Calculations on B on the Si site at the (114)[1-10] symmetric tilt grain boundary in C11b WSi2 (area per solute atom of 0.82 nm²) with DFT-r2SCAN (remark: not checked against measurements) yield a segregation energy from a substitutional site in bulk WSi2 (negative if bound) (most stable site) of -1.26 eV.